DFT results

According to PET-MAD-S 1.6 (machine-learned potential), the (010) surface plane of N2 Te3 Y4 in C2/m (4.0 Å film) has a surface energy of 0.6 J/m2.